DFT results

A neutral Te vacancy in a sheet of ZrTe (36-atom cell) was studied in DFT-PBEsol, where its workfunction equals 3.70 eV. Within DFT-HSE06, the (11-20) surface of Ti2Mo3 in R-3m (11.0 Å film) is found to have a workfunction of 4.74 eV. Within DFT-r2SCAN, a (101)-oriented surface of intermetallic MgSc$_{3}$Au$_{2}$ in No. 123 (film thickness 13.0 Å) is found to have a workfunction of 3.68 eV. The (11-20) surface of Mg4RhPd2Au in R-3m (11.1 Å film) was studied in DFT-HSE06, where its workfunction equals 4.13 eV. Within DFT-PBEsol, the (001) surface of TiNbSi4 in C2/m (14.3 Å film) is found to have a workfunction of 4.45 eV. A (100)-oriented surface of lanthanum iridium platinum phosphide La$_{2}$Ir$_{2}$Pt$_{2}$P$_{3}$ in No. 119 (film thickness 8.2 Å) was studied in SOGGA, where its workfunction equals 3.97 eV. Within OFR2, a (110)-oriented surface of intermetallic ScRuNiZn in No. 216 (film thickness 4.3 Å) is found to have a workfunction of 3.44 eV. Within DFT-r2SCAN, the (001) surface of AuAl in P4/nmm (15.8 Å film) is found to have a workfunction of 4.24 eV. Within DFT-r2SCAN, a (010)-oriented surface of zirconium titanium tungsten nitride ZrTi$_{2}$WN$_{2}$ in No. 38 (film thickness 10.4 Å) is found to have a workfunction of 3.53 eV. A film, in (100) orientation, of calcium bismuth fluoride CaBi$_{2}$F$_{8}$ (slab thickness of about 8 Å, indexed in the ordered cell, F atoms nearest the surface replaced with Br) was studied in DFT-PBEsol (remark: doubtful), where its workfunction equals 4.23 eV. A (001)-oriented surface of scandium iron telluride Sc$_{4}$FeTe in No. 15 (film thickness 7.6 Å) was studied in r²SCAN+rVV10, where its workfunction equals 3.16 eV. Within DFT-HSE06, a (10-10)-oriented surface of intermetallic CaAg$_{2}$Ga in No. 166 (film thickness 7.8 Å) is found to have a workfunction of 3.55 eV. Within DFT-HSE06, a film, in (001) orientation, of intermetallic HfZr$_{2}$Rh$_{3}$ (ca. 15 Å thick, in the ordered crystal's own setting) is found to have a workfunction of 4.04 eV. A (11-20)-oriented surface of potassium iridium sulfide KIrS$_{2}$ in No. 166 (film thickness 5.6 Å) was studied in optB86b-vdW, where its workfunction equals 3.63 eV. A (110)-oriented surface of intermetallic RuRh$_{4}$Al$_{5}$ in No. 123 (film thickness 4.2 Å) was studied in HSE12, where its workfunction equals 4.75 eV. A (110)-oriented surface of intermetallic Fe$_{3}$RhCo$_{2}$ in No. 123 (film thickness 4.0 Å) was studied in DFT-HSE06, where its workfunction equals 4.35 eV. A sheet of TaMoS4 in Pmma (3 layers) was studied in DFT-r2SCAN, where its workfunction equals 6.14 eV. A (101)-oriented surface of intermetallic Nb$_{2}$Pt in No. 140 (film thickness 8.0 Å) was studied in r²SCAN+D3(BJ)-ATM+SOC, where its workfunction equals 4.27 eV. A (101)-oriented surface of intermetallic Ti$_{4}$Ru$_{5}$Al in No. 123 (film thickness 8.9 Å) was studied in DFT-r2SCAN, where its workfunction equals 3.56 eV. A (110)-oriented surface of intermetallic HfPd$_{5}$In$_{4}$ in No. 123 (film thickness 9.4 Å) was studied in DFT-HSE06, where its workfunction equals 4.39 eV. Within HSEsol, a (100)-oriented surface of intermetallic Ti$_{2}$Pt$_{2}$In in No. 127 (film thickness 11.0 Å) is found to have a workfunction of 4.01 eV. A (100)-oriented surface of intermetallic SrRuSn$_{3}$ in No. 107 (film thickness 7.2 Å) was studied in DFT-PBEsol, where its workfunction equals 3.96 eV. The (110) surface of V5Al4 in I4/mmm (18.4 Å film) was studied in HISS, where its workfunction equals 4.70 eV. A (10-10)-oriented surface of lanthanum manganese gallium germanide La$_{3}$MnGa$_{3}$Ge$_{2}$ in No. 189 (film thickness 18.7 Å) was studied in WC (remark: not the ground state), where its workfunction equals 2.44 eV.